r2SCAN predicts that the (1 1 0) face of MgNb2O6 (space group P42/mnm) (outermost layer 2 O, subsurface O, from the bulk band edges) has an ionization energy of 7.58 eV. HSE06 predicts that the (111) surface of La7GdO12 (space group I212121) (ending in O over 2 O, from the bulk band edges) has an ionization energy of 6.00 eV. r2SCAN gives the (0 1 0) face of Ba3(CO3)Cl4 (space group Pnma) (outermost layer Cl, subsurface Ba and O, from the bulk band edges) an ionization energy of 5.71 eV. r2SCAN gives the (110) surface of ZnIr2S4 (space group Fd-3m) (ending in ZnIrS2 over S, from the bulk band edges) an ionization energy of 5.54 eV. r²SCAN+rVV10 predicts that the (1 0 0) face of stibnite (Sb2S3) (outermost layer S, subsurface Sb, from the bulk band edges) has an ionization energy of 5.60 eV. r2SCAN gives the (1 0 0) face of NiSi64 (space group P-43m) (outermost layer 8 Si, subsurface NiSi8, from the bulk band edges) an ionization energy of 4.80 eV. HSE06 predicts that the (10-10) surface of CdZnSe2 (space group P3m1) (ending in ZnSe over CdSe, from the bulk band edges) has an ionization energy of 6.29 eV. r²SCAN+rVV10 predicts that the (001) surface of LiSrSb (space group Pnma) (ending in Sr over Sb, from the bulk band edges) has an ionization energy of 2.26 eV. HSE06 predicts that the (001) surface of CaSb10O10S6 (space group C2/c) (ending in O over S, from the bulk band edges) has an ionization energy of 6.18 eV. HSE06 predicts that the (11-20) face of Rb2Nb6VCl18 (space group R-3) (outermost layer half a layer of Cl, subsurface 2 Cl, Cl, Nb, half a layer of Cl and NbCl, from the bulk band edges) has an ionization energy of 5.57 eV. r²SCAN+rVV10 gives the (10-17) face of SrCaSe2 (space group R-3m) (outermost layer half a layer of Ca, subsurface Se, from the bulk band edges) an ionization energy of 4.65 eV. HSE06 gives the (1 0 5) face of Ag3Ga2AlSe6 (space group I-4) (outermost layer GaSe, subsurface Se, GaSe, Ag, Se, Ag and GaSe, from the bulk band edges) an ionization energy of 6.14 eV. HSE06 predicts that the (116) surface of CuIn2AsTe2 (space group I-4m2) (ending in Te over CuIn2As, from the bulk band edges) has an ionization energy of 5.11 eV. HSE06 gives the (010) surface of HgBeS2 (space group Pna21) (ending in S over HgBe, from the bulk band edges) an ionization energy of 6.52 eV. r2SCAN predicts that the (1 1 2) face of CaPdF4 (space group I4/mcm) (outermost layer F, subsurface 2 F, from the bulk band edges) has an ionization energy of 7.20 eV. HSE06 gives the (100) surface of SrGa2O4 (space group Ama2) (ending in GaO over O, from the bulk band edges) an ionization energy of 8.99 eV. r2SCAN predicts that the (1 0 1) face of Al2TeO6 (space group P42/mnm) (outermost layer O, subsurface Al, O, O and Te, from the bulk band edges) has an ionization energy of 7.37 eV. HSE06 predicts that the (10-2) surface of CuMg(SeO4)2 (space group P21/c) (ending in O over half a plane of Cu and O, from the bulk band edges) has an ionization energy of 9.40 eV. HSE06 gives the (110) surface of Cu2CdSiTeSe3 (space group Cm) (ending in half a plane of Te over Cd, from the bulk band edges) an ionization energy of 5.03 eV. HSE06 predicts that the (0 0 1) face of CuTiF6 (space group P-1) (outermost layer half a layer of Cu, subsurface 3 F, from the bulk band edges) has an ionization energy of 10.41 eV. r2SCAN predicts that the (130) surface of K2SbF5 (space group Cmcm) (ending in 2 F over KSb, from the bulk band edges) has an ionization energy of 6.34 eV. r2SCAN predicts that the (1 0 2) face of Cu4TiS4 (space group I-42m) (outermost layer Cu4TiS4, subsurface Cu4TiS4, from the bulk band edges) has an ionization energy of 5.17 eV. HSE06 gives the (101) surface of CdZn2S3 (space group Cc) (ending in S over CdZn2S, from the bulk band edges) an ionization energy of 6.65 eV. HSE06 predicts that the (0 1 1) face of SrAu2SnS4 (space group I222) (outermost layer half a layer of Sr, subsurface S, from the bulk band edges) has an ionization energy of 4.72 eV.